When the gas-phase dissociative electron attachment e⁻ + AlMe3 → AlMe2 + CH3⁻ is calculated with PBE0-D3(BJ)//ωB97X-D3(BJ) (remark: not checked against measurements), the thermochemical threshold energy at 0 K is 3.45 eV. When Co migration by the vacancy mechanism in NiAl in Pm-3m (on Ni's site, paired with a vacancy of Ni) is calculated with optB86b-vdW on r2SCAN geometries, the magnetic moment of Co (at the transition state) is 0.35 μB. When the H-transfer step from adsorbed CH3C(C)CHC(CH)CH3 to the Ru(10-15) surface, CH3C(C)CHC(CH)CH3* → CH3C(CH)CHC(C)CH2* + H* is calculated with r2SCAN+rVV10//rev-vdW-DF2 (remark: the same calculation in rev-vdW-DF2 missed its lab check), the activation barrier from the adsorbed reactant is 0.08 eV. When a Zn atom (with a share of the trapped electrons; neighbours O at 1.92, 2.00 and 2.18 Å; nearest metal Ga at 2.34 Å; 4.05 Å from the defect) at interstitial H (charge -1; as a hydroxyl; nearest metals Ga at 2.4 Å, In at 2.7 Å, In at 2.7 Å, In at 2.8 Å and In at 2.8 Å) in amorphous indium gallium zinc oxide with an atomic ratio of In:Ga:Zn = 2:1:1 is calculated with r²SCAN (remark: a learned potential made the glass; metals trap two of the electrons, and in HSE06 such forms are almost never as stable as charge +1), the gain of s electrons in the atom's sphere (relative to the same atom without the defect) is 0.09. We ran r²SCAN on a Ga atom (bonded to 5 O; to 4 O without the defect; 2.95 Å from the defect) at interstitial H (charge -1; as a hydroxyl; nearest metals Zn at 2.6 Å, In at 2.7 Å, In at 2.7 Å, In at 2.7 Å and In at 2.9 Å) in a-InGaZnO4 model prepared by cooling at 270 K/ps (remark: not checked against measurements; a learned potential made the glass; it may ionize in a larger cell; metals trap two of the electrons, and in HSE06 such forms are almost never as stable as charge +1; without the cell's charged background, about 0.2 eV higher per unit of positive charge; with the core hole its sign may differ) and found that its initial-state Ga 1s binding-energy shift (relative to its element's mean in the defect-free film) is -0.22 eV and its initial-state Ga 1s binding-energy shift (relative to the same atom without the defect) is -0.11 eV. We ran r2SCAN-D4//ωB97X-D3(BJ) on the unimolecular decomposition of SbI2(g) to SbI(g) and I(g) (remark: not checked against measurements) and found that its bond dissociation energy at 0 K is 2.07 eV. When layered hexagonal phase of AlN containing magnesium at 16.7% and tantalum at 8.33% of the cation sites, constrained to stay flat (-1% biaxial strain relative to the wurtzite phase's (0001) plane, one Al36Mg8Ta4N48 SQS cell) is calculated with r2SCAN+rVV10, the effective coordination number of Al is 3.4, the mean bond length of Al is 1.816 Å, the effective coordination number of Mg is 3.9, the mean bond length of Mg is 1.953 Å, the effective coordination number of Ta is 4.0 and the mean bond length of Ta is 1.929 Å. When the reaction In-O + H2O → In-OH + H-O of one molecule with one In-O bond in amorphous In2O3 (at one 2.23 Å bond picked as typical, with the attacked In bonded to 6 O, and the leaving O to 4 In at angles of 101°, 103° and 114° to the bond) is calculated with rev-vdW-DF2 on r2SCAN+rVV10 geometries (remark: not checked against measurements; a learned potential made the glass; other bonds change too; the search is unsure in glasses with a metal; includes a lasting rearrangement of the glass), the energy of the molecule beside the bond before it reacts (relative to the free gas and the empty glass) is 0.52 eV. We ran PBEsol (partly with r2SCAN force constants) + T-matrix and Boltzmann transport on Ti on Ga's site in wurtzite GaN in P63mc (charge +1, no free-carrier scattering, 1e20 defects/cm³, 300 K, relaxation-time approximation) (remark: the same calculation in r2SCAN missed its lab check on dopants that give free carriers; the defect's scattering is probably a little low; from a small supercell, whose images affect the defect strongly) and found that its phonon frequency (below which 50% of the heat is carried) is 2.6 THz and its phonon mean free path (below which 50% of the heat is carried) is 530 nm. When antiparallel bilayer SnS2 halfway between the AbC AcB and AbC BaC stackings (site order bottom to top, uppercase = anion, symmetric double-gate doping, Tel = 300 K, fixed ions) is calculated with LDA (remark: not checked against measurements), the electronic free energy relative to AbC AcB stacking with 3×10¹³ holes per cm² is 22.39 meV per unit cell, the electronic free energy relative to AbC AcB stacking with 1×10¹³ holes per cm² is 22.30 meV per unit cell, the electronic free energy relative to AbC AcB stacking with 0.3×10¹³ holes per cm² is 22.19 meV per unit cell, the electronic free energy relative to AbC AcB stacking with no carriers is 22.14 meV per unit cell, the electronic free energy relative to AbC AcB stacking with 0.3×10¹³ electrons per cm² is 21.75 meV per unit cell and the electronic free energy relative to AbC AcB stacking with 1×10¹³ electrons per cm² is 20.94 meV per unit cell. When the reaction HMe-amd* → Me-amd* + H* on Ru/Si-terminated CsCl-type RuSi(110) (HMe-amd: N,N'-dimethylacetamidine, Me-amd: N,N'-dimethylacetamidinate) is calculated with rev-vdW-DF2 (remark: this method missed its lab check), the activation barrier from the adsorbed reactant is 0.61 eV and the energy of the transition state relative to the gas-phase reactant is -0.72 eV. When the reaction [C3H8N]* + HfCl4 → Cl* + [C3H8N]HfCl3* at a full inhibitor layer of trimethylamine (bound by NMe3 → C3H8N* + ½ H2; 3.4 per nm²) on pristine W(110) (in-plane cell area 1.48 nm², pressure of the gas 10 Pa) is calculated with transition-state theory on r2SCAN+rVV10 (remark: not checked against measurements; a product has no bond to the surface, and might desorb; includes a rearrangement of the surface; the product can fall back, so it assumes a further step that takes 1 s; the top may be a constrained point on the way into the layer; with estimated vibrations), the log10 of the net rate per site in s⁻¹, ignoring competing reactions (150 °C) is -7.5, the log10 of the net rate per site in s⁻¹, ignoring competing reactions (250 °C) is -8.8 and the log10 of the net rate per site in s⁻¹, ignoring competing reactions (350 °C) is -9.6.